Simulation summary

compound & case & method & remark & result \\
\hline
aqueous-phase reaction of OH⁻ and N(CH$_{3}$)$_{4}$⁺ with the silicon cluster model Si(OH)$_{3}$-SiH$_{3}$ that breaks the Si–Si bond & associative reaction path, 1 M etchant as a preformed complex, 3 added explicit waters & r²SCAN-D4/SMD//B3LYP-D4 & this method missed its lab check; the change with temperature is unreliable & log10 of the per-bond transition state theory rate in s⁻¹ at 80 °C with 1 M preformed etchant complex 4.6 \\
breaking of the Si-N bond by HF$_{2}$⁻(aq) in SiN_x modeled as the cluster Si(NH$_{2}$)$_{2}$F-NHSiH$_{3}$ & associative attack at 1 molar etchant, with 2 more water molecules included explicitly & ωB97M-V/C-PCM//B3LYP-D4 & this method missed its lab check; the change with temperature is unreliable; probably overstates the barrier, as another protonated group would leave first; ωB97M-V's Si-N barriers are far below those from measured etch rates & base-10 logarithm of the per-bond Eyring rate in s⁻¹ at 80 °C and an etchant concentration of 1 mol L⁻¹ 3.9 \\
oxidation of the Si–Si bond in the silicon cluster model Si(OH)$_{3}$-SiH$_{3}$ by HO$_{2}$⁻ in aqueous solution & microsolvated by 4 additional H2O, c(etchant) = 1 mol/L, oxidation in multiple steps & ωB97M-V/C-PCM//B3LYP-D4 & this method missed its lab check; the change with temperature is unreliable & base-10 logarithm of the per-bond Eyring rate in s⁻¹ at 80 °C and an etchant concentration of 1 mol L⁻¹ 6.1 \\
breaking of the Si-N bond by H$_{2}$F$_{3}$⁻(aq) in SiN_x modeled as the cluster Si(NH$_{2}$)$_{3}$-NH$_{2}$ & associative attack at 1 molar etchant, with 3 more water molecules included explicitly & ωB97M-V/C-PCM//B3LYP-D4 & this method missed its lab check; the change with temperature is unreliable; ωB97M-V's Si-N barriers are far below those from measured etch rates & base-10 logarithm of the per-bond Eyring rate in s⁻¹ at 80 °C and an etchant concentration of 1 mol L⁻¹ 6.7 \\
the aqueous cleavage of the Si-N bond of Si(OH)3-NH2 (a cluster model of silicon nitride) by acid hydrolysis with H3O⁺ & 3 further explicit waters, etchant at 1 mol/L, associative path & LC-ωPBE-D3(BJ)/SMD//B3LYP-D4 & this method missed its lab check; the change with temperature is unreliable; ωB97M-V's Si-N barriers are far below those from measured etch rates & base-10 logarithm of the per-bond Eyring rate in s⁻¹ at 80 °C and an etchant concentration of 1 mol L⁻¹ 8.0; base-10 logarithm of the per-bond Eyring rate in s⁻¹ at 160 °C and an etchant concentration of 1 mol L⁻¹ 6.9 \\
breaking of the Si-N bond by HF$_{2}$⁻(aq) in SiN_x modeled as the cluster Si(NH$_{2}$)$_{2}$(OH)-NH$_{2}$ & associative attack at 1 molar etchant, with 3 more water molecules included explicitly & DLPNO-CCSD(T)/CBS//B3LYP-D4 plus ωB97M-V/SMD solvation & this method missed its lab check; the change with temperature is unreliable; ωB97M-V's Si-N barriers are far below those from measured etch rates & base-10 logarithm of the per-bond Eyring rate in s⁻¹ at 80 °C and an etchant concentration of 1 mol L⁻¹ 5.4 \\
aqueous oxidation of the Ge-Si bond of GeH-Si at a corner of a ten-atom cage cut from silicon and capped with H, as on a (111) face, with Si elsewhere (a cluster model of SiGe) by HO2⁻ & microsolvated by 3 additional H2O, c(etchant) = 1 mol/L, oxidation in multiple steps & LC-ωPBE-D3(BJ)/SMD//B3LYP-D4 & this method missed its lab check; the change with temperature is unreliable; ωB97M-V's barriers for Ge and SiGe are far above those from measured etch rates & base-10 logarithm of the per-bond Eyring rate in s⁻¹ at 80 °C and an etchant concentration of 1 mol L⁻¹ -0.4 \\
aqueous reaction of HF$_{2}$⁻ with [In(OH)$_{3}$-OSi(OH)$_{3}$]⁻ (a cluster representing a silicate of In) that breaks the In–O bond & 3 added explicit waters, c(etchant) = 1 mol/L, via initial addition of the new group to the metal & LC-ωPBE-D3(BJ)/SMD//B3LYP-D4 & this method missed its lab check; the change with temperature is unreliable; continuum solvation is poor at so high a charge; the metal has fewer neighbors than in many solids, so may react far more easily than its film; the metal may hold too few waters; ωB97M-V's barriers on metals are below measured ones; forms with a further bridge, which can be much lower, were left out & base-10 logarithm of the per-bond Eyring rate in s⁻¹ at 80 °C and an etchant concentration of 1 mol L⁻¹ 8.9 \\
oxidation of the Si–Ge bond in Si(OSiH$_{3}$)$_{3}$-GeH$_{3}$ (a cluster model of SiGe beneath its native oxide) by HO$_{2}$⁻ in aqueous solution & microsolvated by 3 additional H2O, c(etchant) = 1 mol/L, oxidation in multiple steps & r²SCAN-D4/SMD//B3LYP-D4 & this method missed its lab check; the change with temperature is unreliable; ωB97M-V's barriers for Ge and SiGe are far above those from measured etch rates & base-10 logarithm of the per-bond Eyring rate in s⁻¹ at 80 °C and an etchant concentration of 1 mol L⁻¹ 6.6 \\
aqueous cleavage of the Si-N bond of Si(OH)-NH at a corner of the cage Si4(NH)6, whose other corners bear H (a cluster model of silicon nitride) by water & 3 additional explicit water molecules, pure water, direct pathway without an adduct & PBE0-D3(BJ)/SMD//B3LYP-D4 & this method missed its lab check; the change with temperature is unreliable; ωB97M-V's Si-N barriers are far below those from measured etch rates & lg(k/s⁻¹) per bond from Eyring theory in pure H2O at 80 °C 3.6; lg(k/s⁻¹) per bond from Eyring theory in pure H2O at 160 °C 3.7 \\
the aqueous cleavage of the B-F bond of [B(OH)F2-F]⁻ by acid hydrolysis with H3O⁺ & 3 further explicit waters, etchant at 1 mol/L, dissociative path & ωB97M-V/C-PCM//B3LYP-D4 & this method missed its lab check; the change with temperature is unreliable; rough, as its top isn't a saddle & base-10 logarithm of the per-bond Eyring rate in s⁻¹ at 80 °C and an etchant concentration of 1 mol L⁻¹ 2.7; base-10 logarithm of the per-bond Eyring rate in s⁻¹ at 160 °C and an etchant concentration of 1 mol L⁻¹ 2.9 \\
wet-etch step in which H$_{3}$PO$_{4}$ in water breaks the Y-O bond of the Y$_{2}$O$_{3}$ cluster model Y(OH)$_{2}$(H$_{2}$O)-OY(OH)$_{2}$(H$_{2}$O) & 3 added explicit waters, c(etchant) = 1 mol/L, via initial addition of the new group to the metal & PBE0-D3(BJ)/SMD//B3LYP-D4 & this method missed its lab check; the change with temperature is unreliable; the metal has fewer neighbors than in many solids, so may react far more easily than its film; the metal may hold too few waters; ωB97M-V's barriers on metals are below measured ones; forms with a further bridge, which can be much lower, were left out & base-10 logarithm of the per-bond Eyring rate in s⁻¹ at 80 °C and an etchant concentration of 1 mol L⁻¹ 6.4; base-10 logarithm of the per-bond Eyring rate in s⁻¹ at 160 °C and an etchant concentration of 1 mol L⁻¹ 7.5 \\
Si-Si bond cleavage in Si(OH)$_{3}$-SiH$_{2}$OH (a cluster model of silicon) by HF in aqueous solution & associative attack at 1 molar etchant, with 3 more water molecules included explicitly & LC-ωPBE-D3(BJ)/SMD//B3LYP-D4 & this method missed its lab check; the change with temperature is unreliable & base-10 logarithm of the per-bond Eyring rate in s⁻¹ at 80 °C and an etchant concentration of 1 mol L⁻¹ -3.4 \\
oxidation of the Ge–Sn bond in the GeSn cluster model GeH$_{3}$-SnH$_{3}$ by HO$_{2}$⁻ in water & extra explicit H2O: 3, etchant: 1 mol/L, mechanism: one-step oxidation & LC-ωPBE-D3(BJ)/SMD//B3LYP-D4 & this method missed its lab check; the change with temperature is unreliable & base-10 logarithm of the per-bond Eyring rate in s⁻¹ at 80 °C and an etchant concentration of 1 mol L⁻¹ -8.3 \\
wet-etch step in which F⁻(aq) cleaves the Si-Si bond of SiH$_{2}$(OH)-Si(GeH$_{3}$)$_{3}$ (cluster model of SiGe) & associative attack at 1 molar etchant, with 3 more water molecules included explicitly & r²SCAN-D4/SMD//B3LYP-D4 & this method missed its lab check; the change with temperature is unreliable & base-10 logarithm of the per-bond Eyring rate in s⁻¹ at 80 °C and an etchant concentration of 1 mol L⁻¹ 5.5 \\
Si–O bond cleavage by HCl in the low-k organosilicate cluster model Si(CH$_{3}$)(OH)$_{2}$-OSiH$_{3}$ in aqueous solution & associative reaction path, 1 M etchant as a preformed complex, 3 added explicit waters & LC-ωPBE-D3(BJ)/SMD//B3LYP-D4 & this method missed its lab check; the change with temperature is unreliable & log10 of the per-bond transition state theory rate in s⁻¹ at 80 °C with 1 M preformed etchant complex -0.9 \\
aqueous-phase scission of the silicon–tin bond in SiH$_{3}$-SnH$_{3}$ (a molecular model for SiGeSn) by the HF$_{2}$⁻ ion & associative attack at 1 molar etchant, with 3 more water molecules included explicitly & PBE0-D3(BJ)/SMD//B3LYP-D4 & this method missed its lab check; the change with temperature is unreliable & base-10 logarithm of the per-bond Eyring rate in s⁻¹ at 80 °C and an etchant concentration of 1 mol L⁻¹ 2.7 \\
oxidation of the Ge–H bond in the germanium cluster model Ge(GeH$_{3}$)$_{2}$(OH)-H by HO$_{2}$⁻ in water & extra explicit H2O: 3, etchant: 1 mol/L, mechanism: one-step oxidation & r²SCAN-D4/SMD//B3LYP-D4 & this method missed its lab check; the change with temperature is unreliable; B3LYP-D4 and ωB97M-V disagree, so the saddle may be misplaced; ωB97M-V's barriers for Ge and SiGe are far above those from measured etch rates & base-10 logarithm of the per-bond Eyring rate in s⁻¹ at 80 °C and an etchant concentration of 1 mol L⁻¹ 2.1 \\
the aqueous cleavage of the B-F bond of [B(OH)2F-F]⁻ by water & 3 further explicit waters, in pure water, dissociative path & LC-ωPBE-D3(BJ)/SMD//B3LYP-D4 & this method missed its lab check; the change with temperature is unreliable & lg(k/s⁻¹) per bond from Eyring theory in pure H2O at 80 °C 2.1; lg(k/s⁻¹) per bond from Eyring theory in pure H2O at 160 °C 2.6 \\
the aqueous cleavage of the Si-O bond of Si(OH)F2-OSiH3 (a cluster model of SiO2) by water (helped by H2PO4⁻) & 3 further explicit waters, etchant at 1 mol/L, associative path & LC-ωPBE-D3(BJ)/SMD//B3LYP-D4 & this method missed its lab check; the change with temperature is unreliable & base-10 logarithm of the per-bond Eyring rate in s⁻¹ at 80 °C and an etchant concentration of 1 mol L⁻¹ 5.9; base-10 logarithm of the per-bond Eyring rate in s⁻¹ at 160 °C and an etchant concentration of 1 mol L⁻¹ 5.3 \\
the aqueous cleavage of the Ta-O bond of TaO(OH)2-OTaO(OH)2 (a cluster model of Ta2O5) by acid hydrolysis with H3O⁺ & 1 further explicit water, etchant at 1 mol/L, hydrolysis & PBE0-D3(BJ)/SMD//B3LYP-D4 & this method missed its lab check; the change with temperature is unreliable; rough, as its top isn't a saddle; the metal has fewer neighbors than in many solids, so may react far more easily than its film; the metal may hold too few waters; with so few waters the separated reactants lie too high, so the etchant seems too reactive; ωB97M-V's barriers on metals are below measured ones; forms with a further bridge, which can be much lower, were left out & base-10 logarithm of the per-bond Eyring rate in s⁻¹ at 80 °C and an etchant concentration of 1 mol L⁻¹ 5.8; base-10 logarithm of the per-bond Eyring rate in s⁻¹ at 160 °C and an etchant concentration of 1 mol L⁻¹ 6.9 \\
breaking of the Si-O bond in a cluster model of SiO$_{2}$, Si(OSiH$_{3}$)$_{2}$F-OSiH$_{3}$, by H$_{3}$PO$_{4}$ with H$_{3}$O⁺ participation in the aqueous phase & associative reaction path, 1 M etchant as a preformed complex, 3 added explicit waters & r²SCAN-D4/SMD//B3LYP-D4 & this method missed its lab check; the change with temperature is unreliable & log10 of the per-bond transition state theory rate in s⁻¹ at 80 °C with 1 M preformed etchant complex 2.2; log10 of the per-bond transition state theory rate in s⁻¹ at 160 °C with 1 M preformed etchant complex 2.2 \\
Si-N bond breaking in silicon nitride (modeled by the cluster SiF$_{3}$-NHSiH$_{3}$) by an aqueous etchant of HF plus HCl & associative reaction path, 1 M etchant as a preformed complex, 3 added explicit waters & DLPNO-CCSD(T)/CBS//B3LYP-D4 plus ωB97M-V/SMD solvation & this method missed its lab check; the change with temperature is unreliable; ωB97M-V's Si-N barriers are far below those from measured etch rates & log10 of the per-bond transition state theory rate in s⁻¹ at 80 °C with 1 M preformed etchant complex 3.8 \\
aqueous reaction Si(OH)F$_{2}$-NHSiH$_{3}$ + HF + H$_{3}$O⁺ (Si–N cleavage, silicon nitride cluster model) & associative reaction path, 1 M etchant as a preformed complex, 3 added explicit waters & r²SCAN-D4/SMD//B3LYP-D4 & this method missed its lab check; the change with temperature is unreliable; ωB97M-V's Si-N barriers are far below those from measured etch rates & log10 of the per-bond transition state theory rate in s⁻¹ at 80 °C with 1 M preformed etchant complex 4.6 \\
the aqueous cleavage of the Ge-H bond of Ge(SiH3)(OH)2-H (a cluster model of SiGe) by HF2⁻ & 3 further explicit waters, etchant at 1 mol/L, associative path & LC-ωPBE-D3(BJ)/SMD//B3LYP-D4 & this method missed its lab check; the change with temperature is unreliable; ωB97M-V's barriers for Ge and SiGe are far above those from measured etch rates & base-10 logarithm of the per-bond Eyring rate in s⁻¹ at 80 °C and an etchant concentration of 1 mol L⁻¹ -6.2 \\
the aqueous cleavage of the Ti-N bond of Ti(OH)3-NHTi(OH)3 (a cluster model of the oxidised surface of a nitride of Ti) by acid hydrolysis with H3O⁺ & 3 further explicit waters, etchant at 1 mol/L, hydrolysis & r²SCAN-D4/SMD//B3LYP-D4 & this method missed its lab check; the change with temperature is unreliable; the metal has fewer neighbors than in many solids, so may react far more easily than its film; the metal may hold too few waters; ωB97M-V's barriers on metals are below measured ones; forms with a further bridge, which can be much lower, were left out & base-10 logarithm of the per-bond Eyring rate in s⁻¹ at 80 °C and an etchant concentration of 1 mol L⁻¹ 8.7; base-10 logarithm of the per-bond Eyring rate in s⁻¹ at 160 °C and an etchant concentration of 1 mol L⁻¹ 9.9 \\
aqueous cleavage of the Si-N bond of Si(OH)2-NH in the ring Si(OH)2NH(SiH2NH)3 (a cluster model of silicon nitride) by water & in neat water with 3 additional explicit waters, associative route & PBE0-D3(BJ)/SMD//B3LYP-D4 & this method missed its lab check; the change with temperature is unreliable; a lower path may exist; ωB97M-V's Si-N barriers are far below those from measured etch rates & lg(k/s⁻¹) per bond from Eyring theory in pure H2O at 80 °C -0.6; lg(k/s⁻¹) per bond from Eyring theory in pure H2O at 160 °C -0.2 \\
Si-Cl bond breaking in SiCl$_{2}$(OH)-Cl (etch species: HF$_{2}$⁻, solvent: water) & associative attack at 1 molar etchant, with 3 more water molecules included explicitly & DLPNO-CCSD(T)/CBS//B3LYP-D4 plus ωB97M-V/SMD solvation & this method missed its lab check; the change with temperature is unreliable & base-10 logarithm of the per-bond Eyring rate in s⁻¹ at 80 °C and an etchant concentration of 1 mol L⁻¹ 6.0 \\
aqueous-phase water attack that cleaves the Si-C bond of a low-k carbon-doped oxide model (the Si(OH)F$_{2}$-CH$_{3}$ cluster) & in neat water with 3 additional explicit waters, associative route & r²SCAN-D4/SMD//B3LYP-D4 & this method missed its lab check; the change with temperature is unreliable & lg(k/s⁻¹) per bond from Eyring theory in pure H2O at 80 °C -10.1; lg(k/s⁻¹) per bond from Eyring theory in pure H2O at 160 °C -7.4 \\
aqueous reaction in which F⁻ breaks the Ge-Ge bond of the Ge model cluster GeH(GeH$_{3}$)$_{2}$-GeH$_{3}$ & with 3 extra water molecules treated explicitly, 1 mol L⁻¹ etchant, direct pathway involving no adduct & PBE0-D3(BJ)/SMD//B3LYP-D4 & this method missed its lab check; the change with temperature is unreliable; ωB97M-V's barriers for Ge and SiGe are far above those from measured etch rates & base-10 logarithm of the per-bond Eyring rate in s⁻¹ at 80 °C and an etchant concentration of 1 mol L⁻¹ -13.1 \\
H$_{3}$O⁺-assisted hydrolytic Si–C bond rupture in aqueous medium (Si(CH$_{2}$SiH$_{3}$)F$_{2}$-CH$_{2}$SiH$_{3}$ cluster for SiC or SiCO) & with 3 extra water molecules treated explicitly, 1 mol L⁻¹ etchant, direct pathway involving no adduct & PBE0-D3(BJ)/SMD//B3LYP-D4 & this method missed its lab check; the change with temperature is unreliable; probably too high, as the hydronium must stay beside the bond & base-10 logarithm of the per-bond Eyring rate in s⁻¹ at 80 °C and an etchant concentration of 1 mol L⁻¹ -17.9; base-10 logarithm of the per-bond Eyring rate in s⁻¹ at 160 °C and an etchant concentration of 1 mol L⁻¹ -13.7 \\
HF-induced splitting of the Si–N bond in a water-solvated silicon nitride cluster (Si(NH$_{2}$)(OH)$_{2}$-NHSiH$_{3}$) & associative attack at 1 molar etchant, with 3 more water molecules included explicitly & PBE0-D3(BJ)/SMD//B3LYP-D4 & this method missed its lab check; the change with temperature is unreliable; probably overstates the barrier, as another protonated group would leave first; ωB97M-V's Si-N barriers are far below those from measured etch rates & base-10 logarithm of the per-bond Eyring rate in s⁻¹ at 80 °C and an etchant concentration of 1 mol L⁻¹ 4.9 \\